Computed values

1. hexagonal Zr2RuAl3 in P63/mmc: DFT-r2SCAN ħω_p (intraband, unscreened) 2.93 eV, lowest unscreened intraband plasma energy over electric-field directions 2.14 eV, lowest plasmon frequency 17.67 eV, percentage of solar radiation absorbed by an opaque slab 43 %, luminous transmittance T_lum for a 10 nm thin film 22 %, energy width ΔE of the hyperbolic window 0.00 eV